Relaxed structures from a DFT study of these cases:
- Se on Si's site with added H near the interface of SiO2 on Si(001)
- Se on Si's site near the interface of SiO2 on Si(001)

They can include metastable forms and reference structures, such as a clean host or a free molecule. Learned potentials proposed many of the starting structures, and made any amorphous part.

A periodic cell (H6O86SeSi165, charge +2), relaxed in r2SCAN:
258
Lattice="12.1738 0 0 0 12.1738 0 -0.3008 0.1299 29.8115" pbc="T T T"
O 0.979 8.328 0.004
O 5.982 6.073 0.105
Si 9.372 11.251 0.106
O 3.818 1.389 0.219
Si 2.474 8.951 0.4
Si 2.267 0.926 0.533
O 10.423 10.081 0.472
Si 4.493 5.553 0.634
Si 11.741 7.676 0.625
Si 7.125 10.568 0.62
Si 5.298 1.923 0.694
Si 11.916 3.909 0.724
Si 7.472 6.618 0.663
Si 9.569 3.281 0.883
O 9.896 0.29 1.029
Si 2.331 10.985 1.676
Si 3.529 7.342 1.821
Si 6.123 0.08 1.917
Si 1.121 2.437 1.944
Si 7.213 8.592 1.924
Si 10.915 9.431 1.915
Si 8.423 4.964 2.028
Si 12.112 5.867 1.978
Si 4.83 3.738 2.067
Si 9.67 1.395 2.215
Si 4.182 11.563 3.138
Si 5.336 8.013 3.233
Si 0.522 10.421 3.154
Si 2.926 3.143 3.308
Si 1.774 6.642 3.253
Si 9.047 9.097 3.324
Si 7.81 0.692 3.429
Si 11.589 1.788 3.447
Si 6.652 4.285 3.405
Si 10.255 5.557 3.378
Si 1.131 8.553 4.532
Si 3.552 1.223 4.553
Si 6.001 6.183 4.633
Si 4.761 9.807 4.621
Si 10.881 3.684 4.688
Si 2.371 4.92 4.716
Si 8.449 10.966 4.664
Si -0.042 12.112 4.715
Si 7.21 2.483 4.785
Si 9.658 7.346 4.75
Si 1.786 0.613 6.008
Si 5.335 1.835 6.015
Si 0.526 4.309 6.038
Si 4.21 5.531 6.028
Si 11.528 7.977 6.008
Si 2.936 9.161 5.96
Si 6.602 10.373 6.005
Si 10.267 11.564 6.041
Si 9.069 3.076 6.074
Si 7.807 6.74 6.051
Si 9.674 1.235 7.395
Si 1.147 2.458 7.359
Si 4.783 3.681 7.372
Si 8.431 4.909 7.406
Si -0.071 6.14 7.377
Si 3.574 7.359 7.363
Si 7.212 8.562 7.402
Si 10.881 9.759 7.409
Si 2.363 10.969 7.37
Si 5.991 12.196 7.375
Si 7.826 0.642 8.728
Si 11.503 1.862 8.74
Si 2.964 3.074 8.725
Si 10.275 5.527 8.738
Si 1.758 6.731 8.728
Si 0.531 10.407 8.743
Si 4.171 11.576 8.743
Si 6.604 4.271 8.753
Si 5.391 7.943 8.756
Si 9.047 9.154 8.768
Si -0.075 0.056 10.115
Si 3.568 1.25 10.088
Si 7.239 2.461 10.11
Si 10.889 3.701 10.101
Si 2.377 4.904 10.086
Si 6 6.106 10.121
Si 9.629 7.3 10.126
Si 1.124 8.553 10.066
Si 4.8 9.767 10.112
Si 8.434 11.003 10.098
Si 5.4 1.842 11.441
Si 11.474 7.974 11.436
Si 2.925 9.174 11.427
Si 1.748 0.668 11.471
Si 9.066 3.103 11.468
Si 0.595 4.254 11.457
Si 4.178 5.458 11.501
Si 7.816 6.683 11.515
Si 6.61 10.407 11.467
Si 10.254 11.64 11.452
Si 12.011 6.07 12.716
Si 6.002 0.058 12.837
Si 9.676 1.301 12.829
Si 3.662 7.388 12.758
Si 7.187 8.557 12.786
Si 10.803 9.782 12.774
Si 2.342 10.985 12.78
Si 1.178 2.472 12.902
Si 4.835 3.631 12.855
Si 8.444 4.863 12.916
Si 8.975 9.208 14.142
Si 0.486 10.351 14.064
Si 4.147 11.574 14.146
Si 7.83 0.754 14.175
Si 11.49 1.898 14.223
Si 10.34 5.503 14.23
Si 5.391 7.995 14.215
Si 3.065 2.987 14.262
Si 6.592 4.22 14.3
Se 1.735 6.694 14.275
Si 9.703 7.406 15.449
Si -0.104 12.156 15.446
Si 5.987 6.158 15.506
Si 8.369 11.078 15.46
Si 1.023 8.656 15.623
Si 4.794 9.817 15.575
Si 3.599 1.105 15.67
Si 10.912 3.696 15.666
Si 2.55 4.78 15.702
Si 7.152 2.387 15.772
Si 7.941 6.594 16.691
Si 1.769 0.111 16.833
Si 6.458 10.948 16.823
Si 10.274 11.447 16.752
Si 8.875 3.55 16.928
Si 11.195 8.446 16.933
Si 2.882 9.357 16.854
Si 5.546 1.062 17.044
Si 0.64 4.323 16.973
Si 4.338 5.596 17.059
O 8.276 5.063 17.151
O 10.734 9.959 17.272
O 2.279 10.799 17.317
O 0.418 5.808 17.598
H 4.773 4.316 17.697
H 10.043 0.157 17.923
O 7.857 7.642 17.929
O 1.265 0.771 18.226
O 1.045 3.353 18.21
O 3.074 8.412 18.179
O 6.901 10.17 18.204
O 11.332 7.835 18.428
O 9.227 3.094 18.453
Si 4.154 7.308 18.714
Si 11.721 6.336 18.871
Si 7.044 8.688 18.856
O 10.396 5.434 18.959
O 5.546 8.088 18.97
Si 1.59 2.096 19.084
Si 4.608 1.352 19.248
O 3.202 2.207 19.24
Si 9.68 4.142 19.625
O 4.312 12.019 19.803
O 5.626 2.142 20.219
O 0.434 6.317 20.191
O 3.722 6.718 20.17
O 7.85 8.814 20.235
O 8.414 4.665 20.441
O 0.8 1.985 20.481
O 10.784 3.418 20.508
H 2.133 11.009 20.609
O 6.072 5.72 20.806
O 10.601 0.875 21.142
O 8.013 1.476 21.07
O 8.728 11.15 21.126
Si 3.464 11.388 21.075
Si 11.544 2.197 21.22
H 2.429 7.962 21.155
Si 4.719 6.352 21.433
Si 6.572 2.033 21.536
Si 7.281 4.936 21.544
Si 8.137 9.71 21.564
Si 9.118 0.445 21.658
Si 0.543 6.935 21.689
O 4.218 10.094 21.68
O 1.701 8.053 21.776
O 6.753 3.523 22.134
O 11.312 7.629 22.057
O 3.369 0.362 22.209
O 5.081 7.709 22.212
O 6.729 9.837 22.33
O 4.009 5.243 22.353
O 9.212 9.043 22.539
Si 5.246 9.269 22.61
O 5.883 1.072 22.65
O 11.779 2.655 22.746
O 0.798 5.665 22.652
O 7.785 5.861 22.771
Si 4.356 1.137 23.227
O 3.92 2.686 23.176
O 9.967 4.575 23.205
Si 10.405 8.234 23.241
O 9.027 0.543 23.268
Si 3.881 4.225 23.613
Si 10.994 3.518 23.875
Si 8.959 5.657 23.873
O 9.748 7.04 24.123
Si 1.081 5.301 24.197
O 11.315 9.143 24.228
O 4.985 9.437 24.203
O 2.454 4.482 24.31
O 11.297 0.242 24.461
Si 9.847 0.936 24.599
O 4.259 0.447 24.691
O 5.051 4.508 24.701
O 10.087 2.526 24.763
O -0.099 4.334 24.755
O 1.152 6.668 25.037
O 1.705 12.001 24.96
O 4.815 7.052 25.131
O 8.381 5.11 25.267
Si 5.443 8.506 25.458
O 7.07 8.492 25.597
Si 0.227 12.164 25.603
Si 11.192 9.383 25.838
Si 3.092 12.277 25.766
O 9.055 0.441 25.892
Si 4.951 5.626 25.873
O 9.596 9.433 26.084
O -0.235 10.758 26.301
Si 1.124 7.379 26.486
O 2.269 8.523 26.509
O 0.318 1.326 26.559
O 11.87 8.14 26.645
Si 8.083 9.262 26.611
O 2.916 1.399 26.733
Si 7.75 5.07 26.746
O 3.316 11.007 26.734
O 3.676 5.266 26.776
O 6.285 5.75 26.766
O 7.457 10.743 26.822
O 4.829 8.974 26.886
O 7.457 3.546 27.181
Si 8.274 12.091 27.182
Si 3.333 9.481 27.256
Si 1.56 1.934 27.451
O 1.751 3.554 27.616
O 1.381 6.212 27.602
O 7.261 1.026 27.76
Si 2.475 5.011 27.815
O 8.742 5.861 27.762
O 8.185 8.465 28.013
Si 7.283 2.509 28.396
O 9.328 11.738 28.359
Si 8.75 7.146 28.78
O 3.033 9.386 28.849
O 1.272 1.217 28.881
H -0.152 4.28 29.129
O 5.894 2.616 29.243
H 6.03 10.479 29.194
O 8.561 2.784 29.346
O 3.158 5.153 29.283
O 10.277 7.413 29.322

A periodic cell (H6O86SeSi165, charge +2), relaxed in r2SCAN:
258
Lattice="12.1738 0 0 0 12.1738 0 -0.3008 0.1299 29.8115" pbc="T T T"
O 0.964 8.338 0.003
O 5.969 6.086 0.1
Si 9.353 11.253 0.118
O 3.803 1.397 0.218
Si 2.459 8.96 0.399
Si 2.253 0.931 0.535
O 10.398 10.076 0.476
Si 4.483 5.563 0.628
Si 11.729 7.682 0.624
Si 7.105 10.578 0.618
Si 5.286 1.932 0.681
Si 11.895 3.917 0.719
Si 7.46 6.63 0.657
Si 9.55 3.284 0.881
O 9.883 0.285 1.048
Si 2.31 10.992 1.677
Si 3.509 7.348 1.816
Si 6.102 0.09 1.913
Si 1.1 2.445 1.939
Si 7.192 8.602 1.921
Si 10.896 9.433 1.919
Si 8.404 4.972 2.022
Si 12.092 5.874 1.977
Si 4.814 3.746 2.058
Si 9.649 1.404 2.219
Si 4.159 11.576 3.135
Si 1.751 6.656 3.249
Si 5.312 8.024 3.227
Si 0.496 10.436 3.154
Si 2.904 3.158 3.298
Si 9.021 9.109 3.325
Si 7.784 0.705 3.428
Si 11.567 1.804 3.447
Si 6.63 4.298 3.398
Si 10.232 5.571 3.374
Si 3.522 1.238 4.546
Si 1.103 8.567 4.528
Si 5.972 6.194 4.624
Si 4.732 9.819 4.616
Si 10.853 3.699 4.686
Si 2.343 4.932 4.709
Si 9.628 7.357 4.749
Si 8.418 10.979 4.662
Si 12.1 12.127 4.716
Si 7.18 2.497 4.781
Si 1.755 0.632 6.003
Si 5.3 1.853 6.007
Si 0.497 4.327 6.035
Si 4.178 5.549 6.019
Si 7.773 6.75 6.044
Si 11.497 7.995 6.004
Si 2.904 9.179 5.957
Si 6.568 10.388 6.001
Si 10.231 11.583 6.042
Si 9.037 3.093 6.07
Si 5.949 0.039 7.367
Si 9.631 1.255 7.397
Si 1.113 2.476 7.356
Si 4.745 3.7 7.362
Si 8.394 4.922 7.404
Si 12.067 6.158 7.373
Si 3.537 7.373 7.356
Si 7.172 8.57 7.391
Si 10.847 9.778 7.406
Si 2.329 10.99 7.365
Si 7.773 0.665 8.725
Si 11.465 1.882 8.735
Si 2.93 3.099 8.72
Si 6.559 4.29 8.745
Si 10.238 5.545 8.734
Si 1.719 6.749 8.723
Si 5.35 7.961 8.749
Si 0.497 10.435 8.739
Si 4.131 11.602 8.742
Si 9.005 9.163 8.752
Si 12.064 0.085 10.116
Si 3.53 1.282 10.089
Si 7.168 2.483 10.112
Si 10.846 3.718 10.096
Si 2.331 4.922 10.084
Si 5.952 6.122 10.112
Si 9.585 7.316 10.123
Si 1.088 8.577 10.054
Si 4.759 9.788 10.103
Si 8.382 11.011 10.069
Si 9.009 3.112 11.443
Si 11.44 7.997 11.423
Si 2.882 9.208 11.417
Si 10.2 11.636 11.413
Si 1.711 0.724 11.477
Si 5.335 1.879 11.476
Si 0.55 4.266 11.462
Si 4.127 5.486 11.496
Si 7.763 6.701 11.506
Si 6.568 10.432 11.454
Si 11.956 6.088 12.693
Si 3.625 7.423 12.744
Si 5.964 0.075 12.842
Si 9.595 1.284 12.772
Si 7.141 8.584 12.774
Si 10.766 9.802 12.756
Si 2.314 11.037 12.756
Si 1.114 2.505 12.946
Si 4.725 3.675 12.894
Si 8.371 4.861 12.887
Si 0.455 10.417 14.022
Si 8.942 9.212 14.122
Si 4.105 11.613 14.145
Si 7.797 0.757 14.182
Si 11.38 1.847 14.174
Si 10.276 5.494 14.182
Si 5.343 8.04 14.205
Si 6.521 4.242 14.29
Se 1.717 6.746 14.272
Si 2.956 3.085 14.37
Si 9.668 7.39 15.405
Si 5.982 6.211 15.479
Si 1.052 8.736 15.536
Si 8.369 11.074 15.459
Si 12.01 12.156 15.47
Si 10.672 3.607 15.564
Si 4.749 9.857 15.582
Si 3.548 1.142 15.666
Si 7.041 2.388 15.758
Si 2.496 4.955 15.838
O 11.869 3.697 16.686
Si 7.917 6.62 16.686
Si 1.723 0.198 16.828
Si 11.262 8.365 16.792
Si 6.449 10.957 16.794
Si 10.271 11.332 16.801
Si 8.716 3.556 16.905
Si 2.84 9.451 16.889
Si 5.5 1.034 17.026
Si 4.375 5.701 17.07
O 8.181 5.087 17.181
O 10.746 9.826 17.286
O 2.229 10.891 17.369
Si 0.825 4.557 17.477
H 4.753 4.407 17.718
O 7.819 7.676 17.913
H 10.041 12.165 18.006
O 1.23 1.008 18.142
O 11.646 7.567 18.137
O 3.044 8.475 18.194
O 6.924 10.217 18.185
O 9.173 3.091 18.4
O 1.574 3.589 18.541
Si 4.156 7.395 18.729
Si 11.865 6.11 18.8
Si 7.045 8.742 18.85
O 10.403 5.42 18.929
O 5.53 8.196 18.999
Si 1.739 2.119 19.202
Si 4.757 1.207 19.296
O 3.318 1.949 19.443
Si 9.691 4.107 19.573
O 4.57 11.861 19.865
O 5.786 2.057 20.196
O 0.458 6.297 20.186
O 3.744 6.766 20.177
O 7.872 8.843 20.217
O 10.825 3.337 20.388
O 8.46 4.638 20.444
O 0.859 1.942 20.536
H 2.245 11.064 20.523
O 6.099 5.717 20.758
O 8.132 1.538 21.147
O 8.719 11.17 21.119
Si 3.573 11.329 21.073
O 10.667 0.828 21.182
Si 11.578 2.174 21.207
H 2.436 7.984 21.194
Si 4.75 6.338 21.415
Si 7.307 4.944 21.516
Si 6.658 2.037 21.564
Si 8.136 9.727 21.557
Si 9.176 0.43 21.692
Si 0.533 6.941 21.673
O 4.175 9.975 21.711
O 1.669 8.08 21.766
O 11.294 7.627 22.031
O 6.759 3.548 22.125
O 3.491 0.304 22.206
O 4.032 5.208 22.306
O 5.142 7.651 22.253
O 6.719 9.84 22.31
O 9.209 9.063 22.536
O 0.792 5.681 22.648
Si 5.263 9.22 22.629
O 5.966 1.092 22.689
O 11.774 2.7 22.714
O 7.795 5.882 22.739
Si 4.426 1.125 23.235
O 3.948 2.661 23.155
O 9.963 4.592 23.201
Si 10.404 8.24 23.223
O 9.064 0.472 23.302
Si 3.894 4.206 23.578
Si 10.994 3.535 23.861
Si 8.952 5.675 23.859
O 9.743 7.055 24.115
Si 1.094 5.298 24.182
O 11.323 9.143 24.207
O 5.014 9.42 24.219
O 2.459 4.46 24.259
O 11.345 0.258 24.45
Si 9.886 0.929 24.609
O 4.303 0.458 24.709
O 10.093 2.526 24.737
O -0.094 4.341 24.745
O 5.05 4.507 24.676
O 1.196 6.655 25.033
O 1.747 12.001 24.96
O 4.812 7.047 25.143
O 8.362 5.128 25.25
Si 5.457 8.491 25.479
O 7.085 8.473 25.614
Si 0.264 12.159 25.594
Si 11.209 9.379 25.819
Si 3.128 12.282 25.774
O 9.117 0.45 25.921
Si 4.941 5.609 25.861
O 9.615 9.428 26.079
O -0.21 10.75 26.279
Si 1.143 7.376 26.477
O 2.285 8.524 26.51
O 0.34 1.318 26.553
O 11.886 8.132 26.62
Si 8.101 9.267 26.607
O 2.936 1.398 26.748
Si 7.743 5.076 26.735
O 3.347 11.007 26.738
O 3.662 5.239 26.754
O 6.267 5.73 26.767
O 7.479 10.752 26.794
O 4.843 8.963 26.905
O 7.472 3.548 27.171
Si 8.289 12.098 27.179
Si 3.346 9.481 27.262
Si 1.571 1.928 27.453
O 1.746 3.549 27.62
O 1.385 6.213 27.6
O 7.262 1.03 27.738
O 8.728 5.879 27.748
Si 2.471 5.005 27.808
O 8.195 8.49 28.022
Si 7.277 2.51 28.383
O 9.319 11.743 28.375
Si 8.743 7.157 28.775
O 1.264 1.213 28.881
O 3.027 9.394 28.853
H -0.172 4.291 29.126
O 5.883 2.612 29.224
H 6.018 10.493 29.187
O 8.546 2.779 29.347
O 3.16 5.156 29.271
O 10.271 7.413 29.32

A periodic cell (H6O86SeSi165, charge +2), relaxed in r2SCAN:
258
Lattice="12.1738 0 0 0 12.1738 0 -0.3008 0.1299 29.8115" pbc="T T T"
O 5.976 6.074 0.089
Si 9.364 11.238 0.112
O 3.812 1.385 0.207
Si 2.466 8.945 0.387
Si 2.264 0.916 0.525
O 10.409 10.062 0.47
Si 4.489 5.551 0.619
Si 7.466 6.618 0.649
Si 11.737 7.667 0.621
Si 7.114 10.565 0.613
Si 5.295 1.919 0.673
Si 11.905 3.905 0.709
Si 9.559 3.271 0.872
O 9.894 0.272 1.039
Si 2.321 10.978 1.667
Si 3.518 7.337 1.808
Si 6.112 0.079 1.906
Si 1.11 2.432 1.928
Si 7.202 8.589 1.914
Si 10.906 9.42 1.914
Si 4.823 3.734 2.048
Si 8.413 4.96 2.013
Si 12.103 5.859 1.972
Si 9.661 1.391 2.21
Si 0.507 10.424 3.146
Si 4.169 11.565 3.127
Si 1.761 6.645 3.242
Si 5.321 8.014 3.22
Si 2.913 3.147 3.288
Si 9.031 9.098 3.318
Si 7.795 0.695 3.419
Si 11.578 1.794 3.438
Si 6.639 4.287 3.389
Si 10.241 5.559 3.367
Si 3.533 1.228 4.537
Si 1.114 8.556 4.521
Si 5.983 6.183 4.616
Si 4.743 9.808 4.609
Si 10.864 3.688 4.678
Si 2.355 4.921 4.701
Si 9.639 7.346 4.742
Si 8.429 10.969 4.655
Si 12.112 12.117 4.707
Si 7.191 2.487 4.773
Si 1.766 0.623 5.995
Si 5.311 1.843 5.999
Si 0.508 4.317 6.026
Si 4.189 5.54 6.012
Si 7.784 6.74 6.037
Si 11.508 7.986 5.997
Si 2.915 9.169 5.95
Si 6.579 10.379 5.994
Si 10.243 11.574 6.034
Si 9.048 3.083 6.062
Si 1.125 2.467 7.348
Si 3.549 7.365 7.349
Si 9.643 1.246 7.389
Si 4.757 3.691 7.354
Si 8.406 4.913 7.396
Si 12.079 6.149 7.366
Si 7.184 8.562 7.384
Si 10.859 9.77 7.399
Si 2.341 10.981 7.358
Si 5.96 12.204 7.36
Si 7.785 0.658 8.717
Si 11.477 1.874 8.726
Si 2.942 3.091 8.713
Si 6.571 4.283 8.738
Si 10.249 5.537 8.726
Si 1.731 6.741 8.716
Si 5.362 7.955 8.742
Si 9.017 9.156 8.745
Si 0.508 10.427 8.732
Si 4.143 11.595 8.735
Si 1.101 8.571 10.047
Si -0.098 0.078 10.109
Si 3.542 1.274 10.082
Si 7.181 2.475 10.105
Si 10.859 3.711 10.088
Si 2.344 4.915 10.078
Si 5.964 6.115 10.105
Si 9.598 7.309 10.115
Si 4.772 9.782 10.097
Si 8.395 11.006 10.062
Si 9.023 3.106 11.435
Si 11.451 7.992 11.415
Si 2.895 9.202 11.41
Si 6.581 10.429 11.449
Si 10.211 11.634 11.407
Si 1.723 0.718 11.469
Si 5.347 1.873 11.469
Si 0.562 4.261 11.455
Si 4.141 5.479 11.49
Si 7.775 6.697 11.498
Si 11.97 6.084 12.687
Si 3.637 7.417 12.738
Si 10.777 9.797 12.748
Si 2.327 11.031 12.748
Si 5.978 0.071 12.839
Si 9.61 1.282 12.77
Si 7.155 8.58 12.766
Si 1.127 2.5 12.938
Si 4.739 3.668 12.888
Si 8.386 4.856 12.877
Si 0.466 10.413 14.011
Si 8.955 9.21 14.116
Si 4.117 11.608 14.138
Si 7.811 0.756 14.181
Si 11.396 1.848 14.172
Si 10.286 5.495 14.174
Si 5.358 8.036 14.196
Si 6.54 4.234 14.28
Se 1.727 6.74 14.263
Si 2.967 3.081 14.362
Si 9.68 7.39 15.402
Si 6 6.202 15.46
Si 1.062 8.732 15.525
Si 8.38 11.069 15.456
Si -0.152 12.151 15.461
Si 10.688 3.614 15.559
Si 4.76 9.852 15.576
Si 3.559 1.138 15.659
Si 7.062 2.39 15.761
Si 2.514 4.95 15.832
O 11.876 3.729 16.687
Si 7.925 6.621 16.678
Si 1.734 0.192 16.82
Si 11.278 8.363 16.788
Si 6.458 10.954 16.789
Si 10.284 11.328 16.793
Si 8.741 3.564 16.91
Si 2.849 9.443 16.88
Si 5.513 1.034 17.015
Si 4.392 5.706 17.05
O 8.211 5.096 17.188
O 10.761 9.824 17.281
O 2.242 10.886 17.36
Si 0.846 4.565 17.482
H 4.766 4.407 17.694
O 7.804 7.678 17.901
H 10.056 12.164 17.998
O 1.234 1 18.133
O 11.665 7.57 18.134
O 3.041 8.462 18.177
O 6.925 10.217 18.185
O 9.219 3.111 18.402
O 1.573 3.58 18.547
Si 4.151 7.384 18.721
Si 11.917 6.129 18.819
Si 7.033 8.738 18.846
O 10.46 5.434 18.991
O 5.517 8.204 19.003
Si 1.743 2.107 19.198
Si 4.768 1.208 19.282
O 3.323 1.936 19.432
Si 9.72 4.116 19.592
O 4.593 11.86 19.852
O 3.762 6.673 20.119
O 5.792 2.064 20.184
O 0.549 6.359 20.182
O 7.872 8.83 20.209
O 10.831 3.325 20.419
O 8.473 4.638 20.445
O 0.865 1.922 20.533
H 2.267 11.047 20.498
O 6.106 5.703 20.773
O 8.133 1.511 21.128
O 8.732 11.146 21.123
Si 3.59 11.332 21.053
O 10.674 0.807 21.183
Si 11.589 2.151 21.215
Si 4.732 6.325 21.391
Si 7.316 4.935 21.519
Si 6.665 2.026 21.551
Si 8.145 9.702 21.552
Si 9.179 0.412 21.685
Si 0.577 6.911 21.7
O 4.188 10.004 21.738
O 1.807 7.952 21.855
O 11.338 7.625 22.021
O 6.783 3.53 22.125
O 3.475 0.319 22.173
O 5.132 7.645 22.219
O 4.03 5.2 22.306
O 6.736 9.811 22.318
H 1.739 8.612 22.549
O 9.229 9.031 22.519
O 0.762 5.609 22.636
Si 5.27 9.201 22.617
O 5.961 1.077 22.667
O 11.791 2.66 22.729
O 7.815 5.864 22.747
O 3.949 2.653 23.149
Si 4.421 1.116 23.211
O 9.984 4.562 23.201
Si 10.424 8.216 23.209
O 9.061 0.465 23.295
Si 3.904 4.197 23.572
Si 11.008 3.504 23.868
Si 8.976 5.65 23.857
O 9.779 7.027 24.103
Si 1.095 5.262 24.176
O 11.352 9.124 24.192
O 5.011 9.388 24.21
O 2.473 4.45 24.268
O 11.34 0.227 24.446
Si 9.884 0.908 24.605
O 4.297 0.432 24.679
O 10.102 2.501 24.746
O 5.066 4.484 24.669
O -0.081 4.306 24.761
O 1.743 11.97 24.943
O 1.189 6.648 24.993
O 4.819 7.019 25.137
O 8.395 5.111 25.253
Si 5.463 8.464 25.469
O 7.091 8.452 25.601
Si 0.264 12.136 25.587
Si 11.216 9.356 25.807
Si 3.13 12.257 25.751
O 9.114 0.426 25.914
Si 4.961 5.583 25.855
O 9.62 9.405 26.047
O -0.204 10.725 26.273
O 0.347 1.295 26.543
Si 1.149 7.352 26.451
O 2.29 8.502 26.478
O 11.892 8.107 26.604
Si 8.11 9.243 26.592
O 2.941 1.371 26.726
Si 7.763 5.052 26.732
O 3.353 10.98 26.711
O 3.688 5.207 26.755
O 6.289 5.712 26.755
O 7.487 10.727 26.789
O 4.847 8.936 26.895
O 7.483 3.524 27.16
Si 3.35 9.457 27.243
Si 8.292 12.075 27.176
Si 1.581 1.904 27.441
O 1.761 3.523 27.61
O 1.398 6.183 27.562
O 7.266 1.007 27.737
Si 2.486 4.981 27.796
O 8.743 5.85 27.754
O 8.215 8.464 28.003
Si 7.286 2.49 28.376
O 9.328 11.722 28.367
Si 8.754 7.136 28.771
O 3.022 9.372 28.831
O 1.277 1.188 28.868
H -0.162 4.283 29.116
O 5.891 2.599 29.215
H 6.029 10.48 29.18
O 8.554 2.763 29.339
O 3.159 5.148 29.265
O 10.28 7.397 29.316
O 0.671 8.451 29.805
